Calculated properties

adsorbed NH₃ on Si(111):Cl with every surface Si site bearing one Cl, molecular adsorption, coverage 0.87 nm⁻² by CCSD(T)-corrected RPA+rSE//r2SCAN+rVV10 (remark: not checked against measurements) -> E_ads (negative for stable adsorption) -0.12 eV